When gaseous Te(CF3)Cl (name: chloro(trifluoromethyl)tellurium) is calculated with binary-encounter-Bethe (BEB) theory on Hartree-Fock orbitals with an ωB97M-V threshold (remark: not checked against measurements), the electron-impact total ionization cross section (TICS) at 70 eV is 11.1 Å², the electron-impact total ionization cross section (TICS) at 100 eV is 11.1 Å², the electron-impact total ionization cross section (TICS) at 200 eV is 9.19 Å², the electron-impact total ionization cross section (TICS) at 500 eV is 5.65 Å² and the electron-impact total ionization cross section (TICS) at 1000 eV is 3.50 Å².
We ran ωB97M-V/SMD//B3LYP-D4 on the breaking of the W-O bond in a cluster model of WO₃, WO₂(OH)-OWO₂OH, on reaction with OH⁻ in the aqueous phase (4 extra explicit H2O, [etchant] = 1 M, hydrolysis pathway) (remark: this method missed its lab check; the metal has fewer neighbors than in many solids, so may react far more easily than its film; the metal may hold too few waters; ωB97M-V's barriers on metals are below measured ones; forms with a further bridge, which can be much lower, were left out) and found that its ΔG‡ at 25 °C (maximum rise in G from the reactants or any prior minimum) is 55.0 kJ mol⁻¹ and its common logarithm of the transition-state theory (TST) rate per bond per second in 1 molar etchant at 25 °C is 3.2.
We ran harmonic transition-state theory on r²SCAN+rVV10//rev-vdW-DF2 on the reaction of adsorbed HI with adsorbed O to give adsorbed OH and adsorbed I on the (110) surface of NiAl terminated by both Al and Ni (remark: the same calculation in rev-vdW-DF2 missed its lab check on barriers; no saddle, as the path falls straight to the products) and found that its log10 of the forward rate coefficient in s⁻¹ per surface site at 200 °C, for unit coverages of the reactants is 11.7, its log10 of the forward rate coefficient in s⁻¹ per surface site at 300 °C, for unit coverages of the reactants is 11.7, its log10 of the forward rate coefficient in s⁻¹ per surface site at 400 °C, for unit coverages of the reactants is 11.6 and its log10 kb (s⁻¹ per site, unit coverages) at 300 °C is 1.1.
We ran DFT-r2SCAN on an O atom (bonded to 2 In and 1 Ga at 1.84 to 2.17 Å) in a-InGaZnO₄ (cooling rate 3 K/ps) (pristine structure from quench run 1) (remark: such values missed their lab check; a learned potential made the glass) and found that its C_Q(¹⁷O) is 5.22 MHz and its EFG asymmetry parameter η is 0.57.
When (CH3)3CNH2 adsorbed on Si-terminated tetragonal MoSi2(112) is calculated with RPBE//rev-vdW-DF2 (remark: the same calculation in rev-vdW-DF2 missed its lab check on binding energies), the G_ads (harmonic), 10 Pa, 200 °C is 0.80 eV, the G_ads (harmonic), 10 Pa, 300 °C is 1.06 eV and the G_ads (harmonic), 10 Pa, 400 °C is 1.32 eV.
We ran G0W0 from r²SCAN + r²SCAN relaxation energies on interstitial Ti in rhombohedral YOF (remark: a lower state may be missing; less sure for a partly filled d or f shell; an unsure finite-size correction; a charge may not be stable; the host's gap may be too narrow; not converged with the cell's size; not checked against measurements) and found that its transition level (4+/3+) above Ev is 2.44 eV.
When a 2-atom W cluster on a free monolayer of MoS2, with one top S in 16 missing (lowest form found, unreacted with the surface) is calculated with rev-vdW-DF2 (remark: the same calculation in r2SCAN+rVV10 missed its lab check; rests on an intact structure that is metastable against reacting with the surface; the flat form isn't level), the ΔE per atom relative to bulk metal is 3.26 eV and the cluster binding energy per atom with respect to atoms in vacuum (> 0 if bound) is 5.47 eV.
We ran DFT-PBEsol on the band of the Si-Si stretch of Si bonded to three C and Si (mixed with the motion of the slab's own bonds; one mode per cell) at the reacting site after the step Si-H* + SiMe3(NMe2) → Si-SiMe3* + HNMe2 on Si(111) slab with a single H atom adsorbed on every top-layer atom (A_cell = 1.2 nm²) (remark: not checked against measurements; the product may have lower forms; less sure, as it couples to atoms that were held; rough, from few k-points) and found that its IR band intensity per simulation cell (sum over both field directions parallel to the surface) is 0.0 km/mol.
When layered hexagonal GaN kept flat, O substituting on 12.5% of the anion sites, with vacancies on 4.17% of the cation sites compensating (supercell of Ga₄₆N₄₂O₆, σij = 0 for all components) is calculated with r²SCAN+rVV10 (remark: not checked against measurements), the relative energy with respect to the wurtzite phase is 429.3 meV per formula unit.
When the reactant complex of the gas-phase abstraction PtCl2(CO)2 + CH3 → PtCl(CO)2 + CH3Cl (doublet) is calculated with PBE0-D3(BJ)//ωB97X-D3(BJ) (remark: not checked against measurements; strong spin-orbit coupling is left out), the H_rel (298 K, separated reactants as zero) is -18.3 kJ mol⁻¹.
We ran DFT-HSE06 on C_O in the TiN(001)/a-Ta₂O₅/TiN(001) stack with 5.2 excess O per nm² (electrode plane in contact with the oxide, interface 1, first shell of 1 Ta + 1 Ti, defect coverage 8.6×10¹³ cm⁻²) (remark: one site in one model; the defect moves or rebonds away from this site; includes a wider rearrangement of the stack; not checked against measurements) and found that its defect formation energy (DFE) at the electrode's EF, w.r.t. C(graphite) and molecular O₂ is 5.89 eV.
We ran harmonic transition-state theory on rev-vdW-DF2 on the reaction CH3C(O)2CHC(CH3)O* → acac* + O* on Rh(211) (acac: acetylacetonate) (remark: this method missed its lab check on barriers) and found that its log₁₀ of the forward rate constant kf (s⁻¹) at 200 °C is 9.3, its log₁₀ of the forward rate constant kf (s⁻¹) at 300 °C is 10.0, its log₁₀ of the forward rate constant kf (s⁻¹) at 400 °C is 10.4 and its log10 kb (s⁻¹ per site, unit coverages) at 300 °C is 0.8.
We ran rev-vdW-DF2 on the elementary step Ru(cyclo[CCHCHCHCHCH])(CHD)* → Ru(CHD)* + cyclo[CCHCHCHCHCH]* over Ru(101̄1) (chd: 1,3-cyclohexadiene) and found that its Ru-C bond length in the transition state (breaking bond) is 2.44 Å, its ν‡ (magnitude of the imaginary frequency, fixed slab) is 30 cm-1, its net adsorbate charge at the transition state from Bader analysis is -0.57 e and its ZPE(TS) − ZPE(reactant state) is -0.03 eV.
We ran TASK on r²SCAN geometries on Ga-substituted Ge (Fd-3m, dopant site fraction 3.12%, dopant density 1.4×10²¹ cm⁻³) (neutral dopants on a regular lattice, r2SCAN cell of the dopant-free crystal, SOC off, L valley used for the CBM) (remark: not checked against measurements) and found that its hole–dopant scattering potential (rms matrix element × cell volume) for states 0.78 Å⁻¹ apart and 0.40 eV from the band edge is 79 eV Å³.
We ran r²SCAN+rVV10 on Fe on Cd's site in wurtzite CdSe [P63mc] and found that its number of unpaired electrons (q = +1) is 5, its number of unpaired electrons (q = 0) is 4, its local magnetic moment on the Fe atom in charge state +1, within its PAW sphere is 3.71 μ_B and its local magnetic moment on the Fe atom in charge state 0, within its PAW sphere is 3.44 μ_B.
When gaseous IF6⁻ (singlet, anion of: iodine hexafluoride) is calculated with ωB97X-D3(BJ), the zero-point energy is 0.311 eV, the lowest harmonic vibrational frequency is 63 cm-1 and the highest harmonic frequency is 641 cm-1.
When gaseous CrF is calculated with ωB97M-V//PBE0-D3(BJ), the electronic ground-state spin multiplicity is 6.
We ran DFT-HSE06 on an As dangling bond (backed by three Ga) near the interface of HfO2 on GaAs(110) (1.1 Å into the GaAs from interface 2, the lower (110) face of GaAs against HfO2) (remark: one site in one model; this method failed its lab check on Si and SiC) and found that its (0/-1) charge transition level above the VBM of GaAs is 0.12 eV, its distance below the GaAs CBM of the Fermi level at which charge states 0 and -1 have equal formation energy is 1.13 eV, its (0/-1) charge transition level above the VBM of amorphous HfO₂ is 3.23 eV and its separation between the amorphous HfO₂ conduction-band edge and the 0/-1 trap level, EC − Et is 2.32 eV.
We ran PBEsol on r²SCAN geometries on Al-for-W substitution in amorphous W₆₄B₂₀N₁₆ (mean across local environments, one per site) (remark: not checked against measurements; a learned potential made the glass; some hops don't start from their lowest state; sites were chosen for an easy hop of the host's atom) and found that its binding energy to a neighboring W vacancy (positive = attractive) is 0.19 eV.
We ran DFT-PBEsol on rutile TiO2 with 2 La for Ti and 1 O vacancy in 8 formula units (lowest arrangement found, (001) film at 0% biaxial strain, space group P1, the ideal rutile cell's axes a ≤ b, single domain at 0 K and fixed strain) (remark: the same calculation in r2SCAN+rVV10 missed its lab check; the rutile cell is partly reconstructed; undoped rutile TiO2 comes out much too soft) and found that its secant permittivity along the film normal between ±1 MV/cm is 33.3, its induced OOP polarization at 1 MV/cm (dielectrically stiffer sense) is 2.78 μC/cm2 and its electrostatic energy density stored at 1 MV/cm in the dielectrically stiffer direction along the film normal is 1.37 J/cm³.
When TiCl4 adsorbed on hydroxylated rutile SnO2(110), with 4.7 terminal OH and 4.7 bridging OH per nm² (coverage 0.78 per nm², intact) is calculated with r²SCAN+rVV10 in VASP (remark: not checked against measurements; depends on the slab's thickness), the E_ads (negative for stable adsorption) is -1.02 eV.
When thermal ALD of NiSi on Ni/Si-terminated NiSi(111) from NiCp2, then SiCl4, then H2 (doses: 10 Pa for 2 s then 100 Pa for 10 s then 100 Pa for 10 s, with 5 s purges) is calculated with a mean-field microkinetic model on rev-vdW-DF2 (worse than guessing on published processes) (remark: this model missed its lab check; the model has no sink for the precursor's carbon, so any that stays limits growth; no growth of NiSi, with solid C favoured; that may be false, as this functional puts deposition too far uphill), the net Ni gain per ALD cycle at a substrate temperature of 200 °C is 0.00 atoms/nm² and the net Si gain per ALD cycle at a substrate temperature of 200 °C is 0.00 atoms/nm².
When a C atom (in C2H6HfO2; bonded to 3 H and O; 0.9 Å above the adsorbate-free surface's top heavy atom) of the adsorbed product of the step O-H* + O-Hf(OMe)3* → (O)2Hf(OMe)2* + MeOH (earlier: Hf(OMe)4 monomer binds at O-H and loses OMe as MeOH) on am-SiO₂ with a surface OH concentration of 4.1 per nm² (surface coverage 0.69 nm⁻²) is calculated with r²SCAN ΔSCF on r²SCAN+rVV10 geometries (remark: its lab check passed, but had no case like this; one small patch, and a learned potential made the glass; the surface is metastable, as it has a lower form; the product may have lower forms), the C 1s core-level binding energy (CLBE, from the surface's pre-adsorption vacuum level, aligned to one measured peak) is 292.58 eV.
When a random distribution of C on the N sublattice of TaN [#187] (6% of N sites, equivalent to 2.9 per 100 total lattice sites) is calculated with r²SCAN on PBEsol geometries, the N(EF) is 0.17 states/(eV atom).